First-principles data

C18H10S4 (P-1), at 6 GPa by SCC-DFTB+LJ (tight binding) -> electron band mass 0.96 m_0
carbon diselenide (Pa3̄) by MGGAC -> electron band mass 1.91 m_0
brownmillerite Sr₂In₂O₅ (Ima2) by DFT-PBEsol -> electron band mass 0.30 m_0
FePSe (P2₁/c), ε_[001] = +1.5%, uniaxial by DFT-r2SCAN (remark: doubtful: the gap is so narrow that the bands may be inverted) -> electron band mass 1.82 m_0
MgSbSe₂I (C2/m) by DFT-r2SCAN -> electron band mass 0.34 m_0
IrSbTe (P2₁3) by TM -> electron band mass 0.62 m_0
KTlO (C2/m), ε_[010] = -3.6%, uniaxial by mBJ -> electron band mass 0.49 m_0
YGe₃O₆H₃ (R3m), with the lattice vectors of ScGe₃O₆H₃ by DFT-r2SCAN -> electron band mass 0.81 m_0
InAlO₃ (R3c), (0001) biaxial strain, ε = -1.5% by optB88-vdW -> electron band mass 0.31 m_0
K₃Na₂AuO₂Te (P4̄m2) by TM -> electron band mass 1.11 m_0
YCuGeS₃ (P2₁/m) by DFT-PBEsol -> electron band mass 0.80 m_0
hexagonal boron nitride by r2SCAN+rVV10 -> electron band mass 0.54 m_0
La₃YLu₂O₉ (P3m1) by DFT-r2SCAN -> electron band mass 2.13 m_0
Cs3SbO4 (Imm2) by DFT-PBEsol -> electron band mass 0.42 m_0
Sn₃Cl₄Br₂ (P3̄m1) by LDA (VWN) -> electron band mass 0.60 m_0
Rb₂Li₄UO₆ (P3̄m1) by PBEsol+U+D3(BJ) -> electron band mass 3.01 m_0